Calculations on MnSb$_{4}$ (space group P2$_{1}$/c) with r2SCAN+rVV10 yield an energy of formation of -0.01 eV per atom.
Measurements on MoB2 (P6/mmm) find a density of 7.8 g/cm³ (hexagonal) and a cohesive energy of 6.55 eV per atom (hexagonal, atomization energy from thermochemical data at 298 K). With DFT (r2SCAN), we obtain for α-molybdenum diboride (space group P6/mmm) a density of 7.45 g/cm³, a cohesive energy of 6.28 eV/atom and a states at Fermi level of 0.49 per eV per atom.
Calculations on BiNSr$_{3}$ (space group Pm$\bar{3}$m) with r2SCAN+rVV10 yield a volume of 28.1 Å³ per atom.
Calculations on Ta3As2O10F (space group C2) with DFT (PBEsol) yield an energy of formation of -2.38 eV per atom.
Calculations on CrCoB2 (space group I-4m2) with DFT (PBE) yield a shear modulus of 192 GPa and a Young's modulus of 475 GPa.
Calculations on AsFe$_{2}$Se$_{3}$ (space group C2/m) with DFT (r2SCAN) yield a shear modulus of 105 GPa and a Young's modulus of 247 GPa.
With a test of r2SCAN's magnetic order (no splitting calculated), we obtain for LiCoF4 (space group P21/c) a mean altermagnetic splitting in HSE06 of 0.000 eV.
With DFT (r2SCAN), we obtain for Al$_{2}$KO$_{4}$Tl (space group R$\bar{3}$) an energy above competing phases of 2 meV/atom.
With PBEsol+DMFT at 600 K, paramagnetic, we obtain for cobalt metaborate (space group I$\bar{4}$) (double counting: following, kelvin: 600) a gap of the paramagnet by DMFT of 5.7 eV, a paramagnet's largest lasting local moment along one axis by DMFT of 2.9 μB and a largest instantaneous local moment along one axis by DMFT of 2.90 μB.
With r2SCAN+U, we obtain for CsFeO$_{8}$W$_{2}$ (space group P$\bar{3}$m1) a largest atomic moment of 4.08 μB, a magnetisation of 0.00 T and a lead of parallel spins over the best other order of -1 meV per magnetic atom.
Calculations on TiWO4 (space group I41md) with r2SCAN+U yield a volume of 11.1 Å³ per atom.
Calculations on CaP (space group P-62m) with DFT (PBE) yield a net moment of 0.00 μB per atom.